compound  symmetry  case  functional  remark  result  experiment
Ba3SSe2  P-3m1  -  PET-MAD-S 1.6 (machine-learned potential)  -  ΔHf -2.4 eV atom⁻¹  -
Al4Li3SiSr2  P-4m2  on the lattice of Sr2Zn3Al4Si  mBEEF  -  near-Fermi-level density of states (DOS, window half-width ≈ 0.2 eV) 0.388 states/eV per atom  -
Co2Ge2Si  P-3m1  -  WC  -  near-Fermi-level density of states (DOS, window half-width ≈ 0.2 eV) 0.500 states/eV per atom  -
Au2Sn  I4/mmm  -  r2SCAN  doubtful  average band velocity magnitude at EF 10.88 10⁵ m/s  -
CNNa  Pnma  -  G0W0+BSE  -  binding energy of the lowest zero-momentum exciton 4.351 eV; energy of the first bright exciton 6.268 eV; RI at 589 nm (incl. excitons) 1.331  CNNa (Fm-3m): refractive index 1.45 (at 590 nm)
NiPtSb2Sc2  P-4m2  -  WC  -  formation energy referenced to the F-43m phases of ScPtSb and ScNiSb 14.82 meV/atom  -
IrPt2W3  P4/mmm  -  PBEsol  -  product of resistivity and electron mean free path along the c direction 17.38 10⁻¹⁶ Ω m²; νH 0.279; polycrystalline P-wave velocity 5.208 km/s; polycrystalline transverse sound velocity 2.885 km/s; elastic Debye temperature θD 388.2 K  -
GaLa2Zn  P4/mmm  -  PBEsol  -  second-order elastic constant C13 45.45 GPa; second-order elastic constant C33 74.89 GPa; second-order elastic constant C44 32.89 GPa; polarization-averaged intraband plasma energy 4.161 eV; free-carrier plasma energy in the ab plane 4.099 eV; c-axis Drude plasma frequency 4.281 eV  -
AgMg2AlSe4  I-42m  -  r2SCAN  -  low-frequency dielectric constant 7  -
F3KLi2  Immm  +0.8% biaxial strain in the (010) plane  HSE06  -  mean atomic volume 12 Å3/atom  -
Ba2Er2O5  C2/m  +2.25% biaxial strain in the (010) plane, other dimensions held  r²SCANh  -  largest atomic spin magnetic moment 2.969 μ_B  -
As2Ga3InP2  R3m  -  PET-OMat-S (machine-learned potential)  -  lowest Γ-point phonon frequency excluding acoustic modes (imaginary reported as negative) 40.56 cm^-1  -
AuInNi2Sn2  P-4m2  on the lattice of Cu2InAuSn2  PBEsol  without LO-TO splitting  highest phonon wavenumber at q = 0 (without LO–TO splitting) 182 cm^-1  -
BaGa2  I41/amd  -  PBEsol  -  ΔHf -0.4 eV atom⁻¹  -
HfPt2Se4Te2  P-3m1  -  rVV10  -  ΔHf -0.6 eV atom⁻¹  -
Ba2La2O2S3  C2/m  -  HSE06  -  computed energy gap 3.2 eV  -
TiCr5  C2/m  -2.4% biaxial strain in the (010) plane  r2SCAN  -  near-Fermi-level density of states (DOS, window half-width ≈ 0.2 eV) 0.626 states/eV per atom; energy difference ΔE with respect to the unstrained lattice 15.44 meV/atom; mean biaxial stress (tension positive) -8.530 GPa  -
Cd4SSe2Te  P-4m2  -  PBEsol  -  hole effective mass (harmonic mean over directions) 0.143 m₀; Voigt–Reuss–Hill shear modulus 15.09 GPa; VRH Young's modulus 41.23 GPa; second-order elastic constant C11 77.84 GPa; second-order elastic constant C12 32.35 GPa  -
BaCu2Rh  R3m  -  HSE06  -  near-Fermi-level density of states (DOS, window half-width ≈ 0.2 eV) 0.354 states/eV per atom; average band velocity magnitude at EF 7.157 10⁵ m/s  -
Ge2Si3Sn5  R3m  at 3 GPa  r2SCAN  -  mean atomic volume 27 Å3/atom  -
CdMg2O4Zn  I-4  -  PBEsol  -  polycrystalline P-wave velocity 5.964 km/s; polycrystalline transverse sound velocity 2.729 km/s; elastic Debye temperature θD 391.6 K  -
AuPdY2  Fm-3m  -  HSEsol  -  near-Fermi-level density of states (DOS, window half-width ≈ 0.2 eV) 0.560 states/eV per atom; average band velocity magnitude at EF 6.926 10⁵ m/s  -
AsRuSe  P21/c  -  HSE06  -  computed energy gap 1.2 eV  -
Ca4FeN2NiPt2  I4/mmm  -0.8% biaxial strain in the (001) plane  MACE-MPA-0 (machine-learned potential)  -  energy difference ΔE with respect to the unstrained lattice 1.301 meV/atom; mean biaxial stress (tension positive) -1.489 GPa  -